Simulation summary

- AgCuO2 (space group Pmna): HSE06 (remark: doubtful: it includes the strain energy of another functional's geometry) energy per atom referenced to the Pmmm structure 39.71 meV per atom